First-principles data

KS4SiY (P21) by r²SCAN+rVV10 => volume 24 Å3/atom
B4LiV (P6/mmm) by r2SCAN meta-GGA => volume 8 Å3/atom
Hg2Na3Pb2Tm (R-3m) by r2SCAN meta-GGA => volume 26 Å3/atom
Ir3PZr5 (P63/mcm) by r2SCAN meta-GGA => volume 18 Å3/atom